Simulation summary

Calculations on Ge2As2Te5 (space group P-3m1) with derived from HSE06, and from the study of doping limits (r2SCAN+rVV10, against HSE06's band edges) yield an energy difference between the n-type and p-type doping limits of -0.17 eV.

Calculations on luzonite-type In<sub>0.25</sub>Ga<sub>0.75</sub>As with derived from HSE06, and from the study of doping limits (r2SCAN+rVV10, against HSE06's band edges) yield an energy difference between the n-type and p-type doping limits of 2.28 eV.

Calculations on chalcopyrite ZnSiP2 (space group I-42d) with derived from HSE06, and from the study of doping limits (r2SCAN+rVV10, against HSE06's band edges) yield an energy difference between the n-type and p-type doping limits of 2.10 eV.

Calculations on AgCdGaTe3 (space group Cm) with derived from HSE06, and from the study of doping limits (r2SCAN+rVV10, against HSE06's band edges) yield an energy difference between the n-type and p-type doping limits of 0.64 eV.

Calculations on NaGaP (space group C2/m, #12) with derived from HSE06, and from the study of doping limits (r2SCAN, against HSE06's band edges) yield an energy difference between the n-type and p-type doping limits of 1.54 eV.

With derived from HSE06, and from the study of doping limits (r2SCAN+rVV10, against HSE06's band edges), we obtain for Cd<sub>2</sub>Sn<sub>2</sub>SbAs<sub>3</sub> (space group C2, #5) an energy difference between the n-type and p-type doping limits of 0.92 eV.

Calculations on Ge<sub>3</sub>TeSe<sub>2</sub> (space group P3m1, #156) with derived from HSE06, and from the study of doping limits (r2SCAN+rVV10, against HSE06's band edges) yield an energy difference between the n-type and p-type doping limits of 0.61 eV.

With derived from HSE06, and from the study of doping limits (r2SCAN+rVV10, against HSE06's band edges), we obtain for SrMg<sub>2</sub>As<sub>2</sub> (space group P-3m1, #164) an energy difference between the n-type and p-type doping limits of 2.59 eV.

Calculations on NaGe2N3 (space group Cmc21) with derived from HSE06, and from the study of doping limits (r2SCAN+rVV10, against HSE06's band edges) yield an energy difference between the n-type and p-type doping limits of 3.41 eV.

Calculations on As<sub>2</sub>Te<sub>2</sub>S (space group R-3m, #166) with derived from HSE06, and from the study of doping limits (r2SCAN+rVV10, against HSE06's band edges) yield an energy difference between the n-type and p-type doping limits of 0.38 eV.

With derived from HSE06, and from the study of doping limits (r2SCAN+rVV10, against HSE06's band edges), we obtain for AgZnInSe<sub>3</sub> (space group Cm, #8) an energy difference between the n-type and p-type doping limits of 0.83 eV.

Calculations on InGa<sub>2</sub>N<sub>3</sub> (space group Cmc2<sub>1</sub>, #36) with derived from HSE06, and from the study of doping limits (r2SCAN+rVV10, against HSE06's band edges) yield an energy difference between the n-type and p-type doping limits of 3.57 eV.

Calculations on Ca<sub>4</sub>Sb<sub>2</sub>Te (space group I-42d, #122) with derived from HSE06, and from the study of doping limits (r2SCAN+rVV10, against HSE06's band edges) yield an energy difference between the n-type and p-type doping limits of 1.01 eV.

Calculations on HgZn3S4 (space group P-43m) with derived from HSE06, and from the study of doping limits (r2SCAN+rVV10, against HSE06's band edges) yield an energy difference between the n-type and p-type doping limits of 2.29 eV.

With derived from HSE06, and from the study of doping limits (r2SCAN, against HSE06's band edges), we obtain for chalcopyrite copper gallium sulfide (space group I-42d, #122) an energy difference between the n-type and p-type doping limits of 1.77 eV.

Calculations on Cd4TeSeS2 (space group I-42m) with derived from HSE06, and from the study of doping limits (r2SCAN+rVV10, against HSE06's band edges) yield an energy difference between the n-type and p-type doping limits of 2.39 eV.

With derived from HSE06, and from the study of doping limits (r2SCAN, against HSE06's band edges), we obtain for Si<sub>2</sub>BP (space group I-42d, #122) an energy difference between the n-type and p-type doping limits of 1.69 eV.

Calculations on BaZn<sub>2</sub>As<sub>2</sub> (space group P-3m1, #164) with derived from HSE06, and from the study of doping limits (r2SCAN, against HSE06's band edges) yield an energy difference between the n-type and p-type doping limits of 1.84 eV.

Calculations on neodymium oxysulfide (space group P-3m1, #164) with derived from HSE06, and from the study of doping limits (r2SCAN, against HSE06's band edges) yield an energy difference between the n-type and p-type doping limits of 4.08 eV.

With derived from HSE06, and from the study of doping limits (r2SCAN+rVV10, against HSE06's band edges), we obtain for Cu<sub>2</sub>CdSnTeSe<sub>3</sub> (space group Cm, #8) an energy difference between the n-type and p-type doping limits of 0.47 eV.

With derived from HSE06, and from the study of doping limits (r2SCAN, against HSE06's band edges), we obtain for SrSi<sub>7</sub>As<sub>10</sub> (space group P1, #1) an energy difference between the n-type and p-type doping limits of 1.16 eV.

Calculations on Cd<sub>3</sub>TeS<sub>2</sub> (space group Cc, #9) with derived from HSE06, and from the study of doping limits (r2SCAN+rVV10, against HSE06's band edges) yield an energy difference between the n-type and p-type doping limits of 2.37 eV.

Calculations on Cu<sub>2</sub>Al<sub>2</sub>Te<sub>3</sub>Se (space group C2, #5) with derived from HSE06, and from the study of doping limits (r2SCAN+rVV10, against HSE06's band edges) yield an energy difference between the n-type and p-type doping limits of 1.07 eV.

With derived from HSE06, and from the study of doping limits (r2SCAN, against HSE06's band edges), we obtain for ordered Mg<sub>0.75</sub>Cd<sub>0.25</sub>O (space group Pmn2<sub>1</sub>, #31) an energy difference between the n-type and p-type doping limits of 4.43 eV.

Calculations on IrPTe (space group Pbca, #61) with derived from HSE06, and from the study of doping limits (r2SCAN, against HSE06's band edges) yield an energy difference between the n-type and p-type doping limits of 1.26 eV.

Calculations on chalcopyrite cadmium silicon arsenide with derived from HSE06, and from the study of doping limits (r2SCAN, against HSE06's band edges) yield an energy difference between the n-type and p-type doping limits of 1.74 eV.

Calculations on Ge<sub>2</sub>N<sub>3</sub>H (space group Cmc2<sub>1</sub>, #36) with derived from HSE06, and from the study of doping limits (r2SCAN, against HSE06's band edges) yield an energy difference between the n-type and p-type doping limits of 2.16 eV.

Calculations on 3R-copper aluminum oxide with derived from HSE06, and from the study of doping limits (r2SCAN, against HSE06's band edges) yield an energy difference between the n-type and p-type doping limits of 3.70 eV.

With derived from HSE06, and from the study of doping limits (r2SCAN, against HSE06's band edges), we obtain for InGaSe<sub>3</sub> (space group P6<sub>1</sub>, #169) an energy difference between the n-type and p-type doping limits of 1.88 eV.

Calculations on calcium ferrite-type NaScTiO<sub>4</sub> with derived from HSE06, and from the study of doping limits (r2SCAN+rVV10, against HSE06's band edges) yield an energy difference between the n-type and p-type doping limits of 1.35 eV.

With derived from HSE06, and from the study of doping limits (r2SCAN+rVV10, against HSE06's band edges), we obtain for CdAlSbTe (space group R3m, #160) an energy difference between the n-type and p-type doping limits of 1.09 eV.

With derived from HSE06, and from the study of doping limits (r2SCAN, against HSE06's band edges), we obtain for ordered Ga<sub>0.25</sub>Al<sub>0.75</sub>N (space group Pm, #6) an energy difference between the n-type and p-type doping limits of 4.76 eV.